Simulation summary

Q: What does HSE06 hybrid DFT give for a near-interface Ge vacancy in GeO₂/Ge(001) (0.9 Å into the Ge from interface 1, at a site bonded to 2 Ge + 2 O) (remark: one site in one model; shallow levels aren't counted; the defect moves or rebonds away from this site; includes a wider rearrangement of the stack)?
A: The defect charge stable across the Ge bandgap is 0.00 e.

Q: What does HSE06 hybrid DFT give for Ge dangling bond back-bonded to three Ge atoms, plus added OH, near the HfO₂/Ge(001) interface (0.4 Å into the Ge from interface 1, the upper (001) face of Ge against HfO2) (remark: one site in one model; shallow levels aren't counted; a lower structure may be missing; the passivant also bonds to other atoms; includes a wider rearrangement of the stack)?
A: The defect charge stable across the Ge bandgap is 0.00 e.